Simulation summary

formula, space group, system, functional, average DOS within approximately ±0.2 eV of the Fermi level [states/eV per atom]
C15 ZrMn2, Fd-3m, no spin, r2SCAN meta-GGA, 1.667